First-principles data

AlBN<sub>2</sub> (space group P3m1), (0001)-plane biaxial strain: +1.5% by DFT (PBEsol) -> volume 8.4 Å^3/atom
BiVSe4 (space group Cm) by DFT (PBE) -> volume 26.4 Å^3/atom
Sc<sub>4</sub>YLa<sub>3</sub>O<sub>12</sub> (space group Im-3m) by DFT (PBEsol) -> volume 12.9 Å^3/atom
SnSiO<sub>4</sub> (space group C2), ε_[010] = +1%, uniaxial by DFT (PBE) -> volume 18.5 Å^3/atom